When a V_Ti (q = 0) center (site 1 of 2) in HfSi₈Ti₂W (space group Pm) (24-atom cell, chemical potentials of the pure elements) is calculated with MACE-MPA-0 (machine-learned potential), the ΔE_f is 3.0 eV.
When a Bᵢ (q = 0) center in B₆Ta₂V (space group R3̄m) (36-atom cell, chemical potentials of the pure elements) is calculated with GGA-PBE, the ΔE_f is 5.4 eV.
We ran GGA-PBE on a Ga_As (q = 0) center (next to 3 Al and 1 Ga) in AlAs₂Ga₂P (space group P3m1) (24-atom cell, chemical potentials of the pure elements) (remark: doubtful) and found that its ΔE_f is 2.3 eV.
We ran revTPSS on a Pᵢ (q = 0) center in AlAsGaP (space group R3m) (28-atom cell, chemical potentials of the pure elements) (remark: doubtful: it includes the strain energy of another functional's geometry) and found that its ΔE_f is 2.8 eV.
We ran GGA-PBE on a Cᵢ (q = 0) center in CGe₃Si₄ (space group P4̄3m) (32-atom cell, chemical potentials of the pure elements) and found that its ΔE_f is 2.0 eV.
When a Sb_Sc (q = 0) center in half-Heusler NiSbSc (space group F4̄3m) (48-atom cell, chemical potentials of the pure elements) is calculated with r²SCAN+rVV10, the ΔE_f is 3.6 eV.
We ran WC on a V_Zn (q = 0) center in LaOPZn (space group P4/nmm) (-2.4% biaxial strain in the (001) plane of the ordered structure, 32-atom supercell, referenced to the pure elements) (remark: doubtful: it includes the strain energy of another functional's geometry) and found that its ΔE_f is 2.1 eV.
When a V_P (q = 0) center (site 1 of 4) in Nb₃P₄Ta (space group P1) (24-atom cell, chemical potentials of the pure elements) is calculated with GGA-PBEsol, the ΔE_f is 4.5 eV.
We ran SevenNet-l3i5+D3(BJ) (machine-learned potential) on a V_Ge (q = 0) center in GeN₄Si₂ (space group P2₁/m) (28-atom cell, chemical potentials of the pure elements) and found that its ΔE_f is 9.0 eV.
We ran GGA-PBEsol on a V_C (q = 0) center in CTi (space group R3̄m) ((111) biaxial strain ε = +3%, 32-atom cell, C-rich limit) and found that its ΔE_f is 0.8 eV.
We ran PET-OMAD-S (machine-learned potential) on a neutral Hf vacancy in Hf2Zr3N5 (space group C2/m) (30-atom cell, from the pure elements) and found that its ΔE_f is 2.9 eV.
We ran DFT-LDA on a C_Si (q = 0) center in C₂NbSi (space group P6₃mc) (32-atom cell, chemical potentials of the pure elements) and found that its ΔE_f is 4.3 eV.